Simulation summary

Q: What does DFT-r2SCAN give for FeNi5 in P-62m?
A: The density of states within about 0.2 eV of the Fermi level is 0.919 states/eV per atom, the spin polarisation near the Fermi level is -68.71 %, the shear modulus (Hill average) is 89.31 GPa, the Young's modulus (Hill average) is 235.3 GPa, the elastic constant C11 is 345.3 GPa and the elastic constant C12 is 170.2 GPa.

Q: What does DFT-PBEsol give for MgSc3Cu2 intermetallic in No. 123?
A: The volume is 18.7 Å³/atom.

Q: What does DFT-r2SCAN give for CdMnO3 in I4/mcm (on the lattice of CdTiO3)?
A: The density of states within about 0.2 eV of the Fermi level is 0.121 states/eV per atom, the spin polarisation near the Fermi level is -18.60 % and the largest spin moment on one atom is 2.924 μB.

Task: estimate the MACE-MPA-0 (machine-learned potential) result for In4GaB2P7 in Imm2.
Answer: shear modulus (Hill average) 29.18 GPa, Young's modulus (Hill average) 76.87 GPa, Poisson's ratio (Hill average) 0.317, Vickers hardness (empirical estimate) 4.406 GPa, longitudinal speed of sound in a polycrystal 5.013 km/s and transverse speed of sound in a polycrystal 2.593 km/s

Q: What does PET-OMat-S (machine-learned potential) give for hafnium vanadium oxide (HfVO4) in No. 113?
A: The shear modulus (Hill average) is 102.4 GPa, the Young's modulus (Hill average) is 264.9 GPa, the elastic constant C11 is 284.9 GPa, the elastic constant C12 is 191.6 GPa, the elastic constant C13 is 149.3 GPa and the elastic constant C33 is 380.4 GPa.

Q: What does PET-MAD-S 1.6 (machine-learned potential) give for Ca2AuP in Cmcm (remark: without LO-TO splitting)?
A: The highest zone-center phonon is 318 cm-1.

Task: estimate the DFT-r2SCAN result for strontium calcium niobium oxide (SrCaNb2O6) in No. 31 (+1.5% uniaxial strain along [010]).
Answer: density of states within about 0.4 eV of the Fermi level 0.302 states/eV per atom, energy relative to the unstrained cell 1.417 meV/atom and uniaxial stress, positive in tension 2.613 GPa

Task: estimate the DFT-PBEsol result for sodium strontium antimonide (NaSrSb) in No. 194 (remark: without LO-TO splitting).
Answer: highest zone-center phonon 171 cm-1